First-principles data

Cu₂Co₂NiTa (Imm2) was studied in LDA (remark: doubtful: it includes the strain energy of another functional's geometry), where its energy of mixing from TaNiCu4 and TaNiCo4 in the F-43m structure equals 40.82 meV/atom.